Computed values

crystal  system  method  remark  surface-normal component of the infrared intensity per cell [km/mol]
(0001) surface of β-Si3N4 bearing 6.0 NH2 and 6.0 NH per square nanometer  band of the rock of NH2 bonded to two Si (one mode per cell) at the reacting site after the step N-MoCl4* + NH3 → N-MoCl3(NH2)* + HCl (earlier: MoCl5 binds at N-H and loses Cl as HCl; one surface proton had also moved), lateral cell size 1.5 nm²  rev-vdW-DF2  not checked against measurements; the product may have lower forms  4.5
a-SiO2 (4.1 OH/nm²)  band of the O-H stretch of weakly hydrogen-bonded OH bonded to Si (mixed with the O-H stretch of hydrogen-bonded OH bonded to Si; one mode per cell) at the reacting site before the step O-H* + O-Si(nPr)Cl2* → (O)2Si(nPr)Cl* + HCl (earlier: Si(nPr)Cl3 binds at O-H and loses Cl as HCl), lateral cell size 1.5 nm²  rev-vdW-DF2  not checked against measurements; one small patch, and a learned potential made the glass  1.8
bare Ru(0001)  band of the antisymmetric N-H stretch of NH2 bonded to two Ru (2 modes per cell) at the reacting site after the step N2H4 → NH2* + NH2* (N2H4 dissociates at its N-N bond), 1.0 nm² cell  DFT (PBEsol)  not checked against measurements; the product may have lower forms  0.0
clean silicon (111)-2×2 with adatoms  band of the symmetric P-H stretch of PH2 bonded to Si (one mode per cell) at the reacting site after the step PH3(g) → PH2* + H* (at an adatom and the nearest rest atom (bare Si and bare Si)), lateral cell size 1.5 nm²  r2SCAN+rVV10  not checked against measurements; the product may have lower forms  3.9